First-principles data

DFT-r2SCAN run on Hf3Pd4Bi4 (I-42m, tetragonal) finished: closest Hf–Pd contact distance = 2.69 Å, closest Pd–Bi contact distance = 2.76 Å
r2SCAN shifted to the HSE06 gap run on LiAmCl4 (I41/a, tetragonal) finished: energy at which direct absorption first reaches 1 per micrometre = 3.02 eV, computed absorption onset energy minus bandgap = 0.08 eV, energy at which direct absorption first reaches 10 per micrometre = 4.19 eV, α_dir(589 nm) = 0.00 per μm, ideal solar cell efficiency for a 0.5 μm thick absorber with direct absorption only = 3.1 %
DFT-r2SCAN run on Ag3Au2Zn9 (C2/m, monoclinic) finished: perceptual lightness L* = 87, a* value = 2, b* (CIELAB color) = 0.00, metric chroma C*ab = 2
DFT-r2SCAN run on Tl3Cd2F7 (I4/mmm) finished: basal-plane hole effective mass = 2.0 mₑ, hole effective mass along the c axis = 11 mₑ
r2SCAN+rVV10 run on Sc2BiTe (R3m, rhombohedral) finished: bismuth electric field gradient (Vzz) = 5.78 ×10²¹ V/m², asymmetry parameter of the electric field gradient at Bi = 0.00, size of the Bi NMR quadrupolar coupling CQ = 59.0 MHz, highest-frequency Bi NQR line = 9.83 MHz, tellurium electric field gradient (Vzz) = 0.76 ×10²¹ V/m², asymmetry parameter of the electric field gradient at Te = 0.00
r2SCAN+U run on CaMnO3 (Cmcm, orthorhombic) finished: net spin moment = 0.00 Bohr magnetons per atom
r2SCAN+rVV10 run on C8H20N6S2 (Cc) finished: hull distance = 122 meV per atom, cohesive energy = 4.15 eV atom⁻¹, density ρ = 1.36 g/cm³
DFT-HSE06 run on RaMn2P2 (I4/mmm, tetragonal) finished: computed Eg = 1.13 eV
r2SCAN+rVV10 run on Bi2ZnTiO6 (Cm, monoclinic) finished: electron effective mass mn* (density of states) = 0.47 mₑ, NC (300 K) = 8.2e+18 cm^-3, CB1–CB2 separation = 0.09 eV, mh = 1.2 mₑ, m*_DOS,h = 2.3 mₑ, Nv at 300 K = 9e+19 cm^-3
r2SCAN+U+rVV10 run on CrRe2O8 (C2/m, monoclinic) finished: net spin moment = 0.00 Bohr magnetons per atom
r2SCAN+U+rVV10 run on C10H14MnO12 (C2/c, monoclinic) finished: mean Bader charge on manganese atoms = 1.62 e, mean Bader charge on hydrogen atoms = 0.40 e, mean Bader charge on carbon atoms = 0.78 e, mean Bader charge on oxygen atoms = -1.25 e
r2SCAN+rVV10 run on RbAg2VS4 (Ama2, orthorhombic) finished: average QTAIM atomic volume of Rb = 29.4 Å^3, average QTAIM atomic volume of Ag = 21.5 Å^3, average QTAIM atomic volume of V = 9.4 Å^3, average QTAIM atomic volume of S = 30.3 Å^3
DFT-r2SCAN run on LaCr6S8 (R-3, rhombohedral) finished: lanthanum 5d occupation number per atom = 1.6, lanthanum 4f occupation number per atom = 0.2, EF-referenced center of mass of the occupied La 4f partial DOS = -2.66 eV, chromium 3d occupation number per atom = 4.9, EF-referenced center of mass of the occupied Cr 3d partial DOS = -2.58 eV, sulfur 3p occupation number per atom = 4.7
DFT-r2SCAN run on Rh3Cu7 (C2/m) finished: plasma frequency ωp = 3.75 eV, √⟨v_F²⟩ = 2.59 ×10⁵ m/s, ρ·λ = 10.5 ×10⁻¹⁶ Ω m², ħω_p,min = 3.02 eV, plasma frequency along the direction where it is highest = 4.09 eV, ρλ product along the best axis = 8.87 ×10⁻¹⁶ Ω m²
DFT-r2SCAN run on MgPdCuGa (F-43m) finished: avg. Im ε_inter for λ from 800 to 2500 nm = 7.0
DFT-r2SCAN run on ThCr2Si2-type SrCo2Si2 finished: electronic density of states at the Fermi level N(EF) = 0.32 per eV per atom